First-principles data

[DFT-PBEsol] KYZr2O6 [Amm2, #38]: electron effective mass m* = 1.14 m_e
[DFT-PBEsol] Pb2HfTiO6 [I4mm, #107], biaxially strained by +1% in the (100) plane (remark: doubtful): electron effective mass m* = 0.55 m_e
[GLLB-SC] GaAl5P6 [Cm, #8], biaxially strained by +2% in the (100) plane: electron effective mass m* = 0.37 m_e
[DFT (r2SCAN)] Ca2NiWO6 [I4/m, #87] (remark: doubtful): electron effective mass m* = 0.77 m_e
[GLLB-SC] CaCdPF [P4/nmm, #129]: electron effective mass m* = 0.30 m_e
[DFT (r2SCAN)] brownmillerite Sr2In2O5 [Ima2], -0.8% uniaxial strain along [100]: electron effective mass m* = 0.32 m_e
[DFT-PBEsol] GaAl3B2N6 [P3m1]: electron effective mass m* = 0.40 m_e
[DFT (LDA)] ScAlO3 [R3c] (remark: doubtful): electron effective mass m* = 2.87 m_e
[PW91] sodium chromite (NaCrO2) [C2/m, #12]: electron effective mass m* = 1.52 m_e
[DFT-PBE] CsLiTaNbO6 [R3m, #160]: electron effective mass m* = 1.03 m_e
[DFT (r2SCAN)] Cs2PdF6 [Fm-3m], -1% uniaxial strain along [111]: electron effective mass m* = 3.25 m_e
[PBEsol+D3] KLaSn2O6 [I-42m, #121], biaxially strained by -2.25% in the (001) plane, cell otherwise fixed: electron effective mass m* = 0.31 m_e
[WC] GeSiO4 [Cmmm]: electron effective mass m* = 0.34 m_e
[mBJ] InGa2P3 [R3]: electron effective mass m* = 0.20 m_e
[DFT (r2SCAN)] calcium cyanamide (CaCN2) [R-3m, #166]: electron effective mass m* = 0.59 m_e
[DFT-PBE] MgCdZnO3 [P3m1, #156], biaxially strained by -2% in the (0001) plane: electron effective mass m* = 0.21 m_e
[GFN1-xTB (tight binding)] β-silicon nitride, -0.8% uniaxial deformation along [0001]: electron effective mass m* = 1.23 m_e; vs observed: Si3N4 (amorphous): electron mass 0.5 m_e (film, approximate value)
[DFT-PBEsol] GaIn3O6 [Pm, #6], ε = +3% along [100], all other strain components zero: electron effective mass m* = 0.14 m_e
[PW91] HfZr2SiO8 [Amm2, #38]: electron effective mass m* = 0.79 m_e
[optB88-vdW] MgCd3SSe3 [R3m, #160], applied [1-100]–[11-20] shear of +5.4%: electron effective mass m* = 0.10 m_e
[DFT-PBE] Ge2SSe, ultrathin sheet, in-plane strain: +1.2%, biaxial (remark: doubtful): electron effective mass m* = 0.21 m_e
[LDA (VWN)] WMoS4 [P-6m2, #187], biaxially strained by +2.4% in the (0001) plane, cell otherwise fixed: electron effective mass m* = 0.61 m_e
[DFT-PBEsol] ScZnInO4 [R3m, #160], biaxially strained by +1.5% in the (11-20) plane: electron effective mass m* = 0.25 m_e
[GLLB-SC] CdZnTe2 [Cm, #8], biaxially strained by +3% in the (001) plane: electron effective mass m* = 0.09 m_e